| formula | symmetry | system | method | ionisation energy [eV] |
|---|---|---|---|---|
| bismuth indium telluride (BiIn2Te4) | P4/nnc | (101) facet, terminated by a half-occupied layer of Te over a half-occupied layer of In, a half-occupied layer of Te and Te, from the bulk band edges | r²SCAN+rVV10 | 5.49 |
| AgAlGeO4 | I-4 | (112) surface, ending in half a plane of O over AgAlGe, from the bulk band edges | r2SCAN | 6.42 |
| β-Si3N4(11-20) | P6_3/m | terminated by a half-occupied layer of N over Si, from the bulk band edges | HSE06 | 6.64 |
| Cs2GeSe3(20-1) | C2/m | terminated by Cs over Se, from the bulk band edges | r²SCAN+rVV10 | 4.35 |